amorphous InGaZnO4 of low density (5.53 g/cm³), O atom (bonded to 2 In and 1 Ga; 2.73 Å from the defect) at an O vacancy (charge +2; the missing O was bonded to 2 In and 1 Ga; nearest metals In at 2.2 Å, Ga at 2.3 Å, In at 2.4 Å, In at 3.3 Å and Ga at 3.6 Å) / r2SCAN (remark: such values missed their lab check; a learned potential made the glass) / quadrupole coupling C_Q of ¹⁷O: 5.01 MHz / field-gradient asymmetry η: 0.45
amorphous ternary oxide containing indium and gallium in a mole ratio of 2 to 1, O atom (bonded to 1 In and 2 Ga at 1.81 to 2.19 Å), quenched structure 1, no defects / LAK on r2SCAN geometries (remark: such values missed their lab check; a learned potential made the glass; the sign means little, as η is near 1) / quadrupole coupling C_Q of ¹⁷O: -3.65 MHz
a-In–Ga–Zn–O with cation ratio In:Ga:Zn = 2:3:1, O atom (bonded to 1 In and 2 Ga at 1.81 to 2.12 Å), quenched structure 1, no defects / LAK on r2SCAN geometries (remark: such values missed their lab check; a learned potential made the glass) / quadrupole coupling C_Q of ¹⁷O: 4.55 MHz
amorphous In-Ga-Zn oxide (In:Ga:Zn = 4:1:1), O atom (bonded to 2 In, 1 Ga and 1 Zn at 1.98 to 2.15 Å), defect-free, quenched sample 4 / LAK on r2SCAN geometries (remark: such values missed their lab check; a learned potential made the glass) / quadrupole coupling C_Q of ¹⁷O: -2.66 MHz
a-In–Ga–Zn–O with cation ratio In:Ga:Zn = 2:1:3, O atom (bonded to 1 Ga and 2 Zn; 2.39 Å from the defect) at an O vacancy (charge 0; the missing O was bonded to 2 In, 1 Ga and 1 Zn; nearest metals Ga at 1.7 Å, In at 2.1 Å, In at 2.4 Å, Zn at 2.7 Å and Zn at 2.9 Å) / HSE06 on r2SCAN geometries (remark: such values missed their lab check; a learned potential made the glass; it may ionize in a larger cell) / quadrupole coupling C_Q of ¹⁷O: 4.81 MHz
amorphous Ga2O3, O atom (of a hydroxyl; neighbours Ga at 2.01 Å (which has 5 O), Ga at 2.07 Å (5 O); H at 0.974 Å; 0.97 Å from the defect) at interstitial H (charge +1; as a hydroxyl; nearest metals Ga at 2.5 Å, Ga at 2.6 Å, Ga at 2.6 Å, Ga at 3.2 Å and Ga at 3.3 Å) / r2SCAN (remark: such values missed their lab check; a learned potential made the glass) / quadrupole coupling C_Q of ¹⁷O: -5.72 MHz / field-gradient asymmetry η: 0.22
am-In₂O₃, O atom (bonded to 4 In at 2.13 to 2.29 Å), quenched structure 1, no defects / HSE06 on r2SCAN geometries (remark: such values missed their lab check; a learned potential made the glass) / quadrupole coupling C_Q of ¹⁷O: 2.70 MHz
a-In–Ga–Zn–O with cation ratio In:Ga:Zn = 10:1:1, O atom (bonded to 3 In at 2.06 to 2.09 Å), quenched structure 3, no defects / r2SCAN (remark: such values missed their lab check; a learned potential made the glass) / quadrupole coupling C_Q of ¹⁷O: 4.76 MHz / field-gradient asymmetry η: 0.67
amorphous ternary oxide containing indium and gallium in a mole ratio of 1 to 1, O atom (bonded to 3 In and 1 Ga; 2.96 Å from the defect) at interstitial H (charge +1; as a hydroxyl; nearest metals In at 2.7 Å, In at 2.7 Å, In at 2.9 Å, Ga at 2.9 Å and In at 3.0 Å) / HSE06 on r2SCAN geometries (remark: such values missed their lab check; a learned potential made the glass) / quadrupole coupling C_Q of ¹⁷O: 1.61 MHz
amorphous In-Ga-Zn oxide (In:Ga:Zn = 1:1:4), O atom (bonded to 1 In and 3 Zn; 3.34 Å from the defect) at an O vacancy (charge +2; the missing O was bonded to 1 In and 3 Zn; nearest metals Zn at 2.4 Å, Zn at 2.4 Å, Zn at 2.4 Å, In at 2.6 Å and Zn at 3.1 Å) / r2SCAN (remark: such values missed their lab check; a learned potential made the glass; includes a lasting rearrangement of the glass) / quadrupole coupling C_Q of ¹⁷O: -2.51 MHz / field-gradient asymmetry η: 0.33
amorphous In-Ga-Zn oxide (In:Ga:Zn = 5:1:6), O atom (bonded to 1 Ga and 3 Zn at 1.86 to 2.14 Å), defect-free, quenched sample 3 / r2SCAN with semicore states (remark: such values missed their lab check; a learned potential made the glass) / quadrupole coupling C_Q of ¹⁷O: -3.49 MHz
a-In–Ga–Zn–O with cation ratio In:Ga:Zn = 4:2:3, O atom (bonded to 2 In and 1 Zn; 3.29 Å from the defect) at an O vacancy (charge +2; the missing O was bonded to 1 In, 1 Ga and 1 Zn; nearest metals Zn at 2.2 Å, In at 2.2 Å, Ga at 2.3 Å, Zn at 3.3 Å and In at 3.4 Å) / LAK on r2SCAN geometries (remark: such values missed their lab check; a learned potential made the glass) / quadrupole coupling C_Q of ¹⁷O: 4.48 MHz
amorphous In-Ga-Zn oxide (In:Ga:Zn = 2:1:1), O atom (bonded to 2 In and 2 Zn; 3.84 Å from the defect) at interstitial H (charge -1; as H on metal; nearest metals Zn at 1.7 Å, Zn at 1.8 Å, In at 2.1 Å, In at 3.1 Å and In at 3.3 Å) / LAK on r2SCAN geometries (remark: such values missed their lab check; a learned potential made the glass; usually not the lowest form at this charge) / quadrupole coupling C_Q of ¹⁷O: 1.41 MHz
amorphous ternary oxide containing indium and gallium in a mole ratio of 1 to 2, O atom (bonded to 2 In and 1 Ga; 3.27 Å from the defect) at interstitial H (charge -1; as H on metal; nearest metals In at 1.8 Å, Ga at 1.9 Å, Ga at 3.2 Å, In at 3.3 Å and Ga at 3.7 Å) / r2SCAN (remark: such values missed their lab check; a learned potential made the glass; usually not the lowest form at this charge) / quadrupole coupling C_Q of ¹⁷O: 5.09 MHz / field-gradient asymmetry η: 0.22
a-In–Ga–Zn–O with cation ratio In:Ga:Zn = 1:3:2, O atom (bonded to 1 In, 1 Ga and 2 Zn; 2.75 Å from the defect) at interstitial H (charge -1; as a hydroxyl; nearest metals Zn at 2.4 Å, Zn at 2.5 Å, Zn at 2.8 Å, In at 2.9 Å and Ga at 2.9 Å) / LAK on r2SCAN geometries (remark: such values missed their lab check; a learned potential made the glass; metals trap two of the electrons, and in HSE06 such forms are almost never as stable as charge +1) / quadrupole coupling C_Q of ¹⁷O: -2.54 MHz
amorphous ternary oxide containing indium and zinc in a mole ratio of 5 to 1, O atom (bonded to 2 In and 2 Zn; 3.70 Å from the defect) at interstitial H (charge +1; as a hydroxyl; nearest metals In at 2.4 Å, Zn at 2.5 Å, In at 2.6 Å, Zn at 2.9 Å and In at 3.2 Å) / HSE06 on r2SCAN geometries (remark: such values missed their lab check; a learned potential made the glass) / quadrupole coupling C_Q of ¹⁷O: 3.26 MHz
a-In–Ga–Zn–O with cation ratio In:Ga:Zn = 2:2:1, O atom (bonded to 2 In and 1 Zn at 1.95 to 2.15 Å), quenched structure 7, no defects / r2SCAN with semicore states (remark: such values missed their lab check; a learned potential made the glass) / quadrupole coupling C_Q of ¹⁷O: 6.25 MHz
a-In–Ga–Zn–O with cation ratio In:Ga:Zn = 1:1:2, O atom (bonded to 1 In, 1 Ga and 1 Zn at 1.82 to 2.19 Å), quenched structure 5, no defects / LAK on r2SCAN geometries (remark: such values missed their lab check; a learned potential made the glass) / quadrupole coupling C_Q of ¹⁷O: 4.37 MHz
a-In–Ga–Zn–O with cation ratio In:Ga:Zn = 1:2:1, O atom (bonded to 1 In and 2 Ga; 3.64 Å from the defect) (the lower in coupling of 2 such) at interstitial H (charge -1; as a hydroxyl; nearest metals Ga at 2.5 Å, Ga at 2.6 Å, Zn at 2.6 Å, In at 2.8 Å and Ga at 2.8 Å) / LAK on r2SCAN geometries (remark: such values missed their lab check; a learned potential made the glass; it may ionize in a larger cell; metals trap two of the electrons, and in HSE06 such forms are almost never as stable as charge +1; the sign means little, as η is near 1) / quadrupole coupling C_Q of ¹⁷O: 3.26 MHz
a-In–Ga–Zn–O with cation ratio In:Ga:Zn = 1:4:1, O atom (bonded to 1 In and 2 Ga; 1.86 Å from the defect) at an O vacancy holding two H (charge +2; as one H on metal and a hydroxyl; the missing O was bonded to 1 In and 2 Ga; nearest metals Ga at 1.6 Å, Ga at 2.0 Å, In at 2.6 Å, Ga at 3.2 Å and Ga at 3.3 Å) / LAK on r2SCAN geometries (remark: such values missed their lab check; a learned potential made the glass) / quadrupole coupling C_Q of ¹⁷O: 4.66 MHz